Computed values

PET-MAD-S 1.6 (machine-learned potential) run on TiGeC2 (P6_3mc) finished: arithmetic mean of the Voigt and Reuss shear moduli = 79.25 GPa, modulus of elasticity (Hill average) = 204.3 GPa, elastic stiffness coefficient c11 = 295.4 GPa, elastic stiffness coefficient c12 = 90.21 GPa, elastic stiffness coefficient c13 = 108.8 GPa, elastic stiffness coefficient c33 = 246.2 GPa